Calculated properties

Calculations on cleavage fracture along a ($\bar{1}$11) sheet of H_i defects in monoclinic HfO$_2$ (hafnia) (space group P2$_1$/c) (baddeleyite (monoclinic), a < b < c, β = 100°, 4.57 H/nm² (2 per primitive surface cell), charge-neutral cell, cleaved between planes 0.67 Å apart, O-terminated on both faces) with r2SCAN+rVV10 on r2SCAN geometries (remark: not checked against measurements) yield a change in relaxed cleavage energy per hydrogen atom (energy of segregation from the crystal to the cleaved surface, negative means embrittlement) of -0.91 eV, a relative change in relaxed cleavage energy compared with the pristine crystal of -22.0 % and a relaxed W$_{sep}$ (total for the two surfaces) of 2.36 J/m2.